First-principles data

With r²SCAN, we obtain for LiSiSe2 (No. 2) a mass per unit volume of 3.39 g cm⁻³ and a cohesive energy per atom of 3.68 eV per atom.
With HSEsol, we obtain for ordered Mg0.5Zn0.5BeTe2 (No. 82) a magnetization M of 0.00 μ_B/atom.
Calculations on La2YIr (No. 62) with r²SCAN yield a maximum local moment m_max of 0.05 Bohr magnetons, a saturation magnetisation μ_0M_s of 0.04 T, a Fermi-level spin polarization magnitude of 6 % and a ferromagnetic stabilization energy relative to the lowest competing magnetic order of 4 meV per magnetic atom.
Calculations on Ta2SiB3 (No. 63) with r²SCAN yield an average volume per atom of 10.3 A^3/atom.